1. Rb2CoSe2 [Ibam]: DFT-r2SCAN (remark: not the ground state) a-axis lattice constant 7.177 Å, unit-cell edge length b 13.73 Å, cell length c 6.498 Å
2. IrO2 [P42/mnm], Li substituting for Ir, 1 in 8: DFT-r2SCAN near-Fermi-level density of states (DOS, window half-width ≈ 0.4 eV) 0.458 states/eV per atom
3. Sn6S5 [C2/m]: PET-OMAD-S (machine-learned potential) average volume per atom 23.5 Å^3/atom
4. In2GeSTe2(110) slab [I4mm], 5.9 Å thick film: DFT-PBEsol workfunction 4.12 eV
5. Pt2In3 [P-3m1], Ag substituting for Pt, 8.33% Ag: DFT-PBEsol near-Fermi-level density of states (DOS, window half-width ≈ 0.4 eV) 0.264 states/eV per atom
6. CoSnF6(10-10) slab [R-3], 4.5 Å thick film: WC computed Eg 0.00 eV
7. PtPd(11-20) slab [P-6m2], 4.1 Å thick film: DFT-r2SCAN surface energy per unit area 2.00 J m-2
8. Ti3In [Pm-3m], Au incorporated on the In sublattice (Au_In), 1 in every 8 substituted: TM near-Fermi-level density of states (DOS, window half-width ≈ 0.4 eV) 1.298 states/eV per atom
9. CaRh2Ge2 [I4/mmm], Hf incorporated on the Ca sublattice (Hf_Ca), 1 in every 5 substituted: r2SCAN+SOC near-Fermi-level density of states (DOS, window half-width ≈ 0.4 eV) 0.393 states/eV per atom
10. CdZn7O8 [Pmm2]: DFT-r2SCAN a-axis lattice constant 3.253 Å, unit-cell edge length b 13.13 Å, cell length c 4.594 Å
11. Sr3MgP [Pm-3m], neutral vacancy on the Mg sublattice (V_Mg), 40-atom host supercell: DFT-PBEsol near-Fermi-level density of states (DOS, window half-width ≈ 0.4 eV) 0.900 states/eV per atom
12. La2PtN2 [I4/mmm], C incorporated on the N sublattice (C_N), 1 in every 10 substituted: DFT-HSE06 computed largest Eg near the Fermi energy 0.274 eV, computed ε(lowest unoccupied) − ε(highest occupied) 0.000 eV
13. Cs7KCd4Pb4 [Cm], middle dopant–dopant configuration: DFT-PBEsol pair interaction energy (negative = attractive) -0.007 eV
14. BeGeN2, (110) film, about 7 Å thick (on the ordered crystal's own axes): DFT-HSE06 computed Eg 3.09 eV
15. Zr3CoBi(100) slab [P21/m], 13.5 Å thick film: DFT-HSE06 near-Fermi-level density of states (DOS, window half-width ≈ 0.2 eV) 0.625 states/eV per atom
16. Ru12AlGa2 [I4/m]: PET-OMat-S (machine-learned potential) Debye temperature from elastic constants 398.3 K